{"formula": "hydroxylated monoclinic HfO2(-111), with 2.3 terminal OH and 2.3 bridging OH per nm²", "case": "Br atom (in Br3Hf; bonded to Hf) of reacted HfBr4 (split into Br3Hf (on Hf and O) and Br (on Hf)), coverage 0.76 per nm²", "xc": "HSE06 ΔSCF on r²SCAN+rVV10 geometries", "remark": "its lab check passed, but had no case like this; other products may be lower", "Br 3d5/2 XPS peak position on a binding-energy scale zeroed at the adsorbate-free surface's vacuum level and calibrated with one measured line [eV]": 74.03}
{"formula": "bond scission of adsorbed BF3 that gives BF2* and F* on rhodium (211)", "xc": "optB88-vdW//rev-vdW-DF2", "remark": "not checked against measurements", "surface reaction energy ΔE, each adsorbate in its own cell [eV]": 0.32}
{"formula": "monocation [Au(OH)2(H2O)2]⁺ in water solution", "case": "SP-4 geometry, singlet spin state", "xc": "B3LYP-D4/C-PCM with no outer waters", "bond length r(O-H) at the H bearing the most positive charge [Å]": 0.977, "vibrational ZPE [kJ mol⁻¹]": 205.7, "ligancy of Au": 4}
{"formula": "diamond cubic silicon", "sg": "Fd-3m, no. 227", "case": "complex of aluminum at a substitutional site and the nickel interstitial (Al_Si–Ni_i), charge 0, spin 1/2, about Cs symmetry, nucleus: Al with 1 Ni at 2.36 Å and 4 Si at 2.39 to 2.56 Å, part of the defect, 2.36 Å from the atom with the most spin", "xc": "hybrid DFT (HSE06)", "remark": "the isotropic part lacks core polarization", "a_iso(²⁷Al) [MHz]": 5.75, "²⁷Al dipolar hyperfine coupling b (A_∥ = a_iso + 2b) [MHz]": 13.2}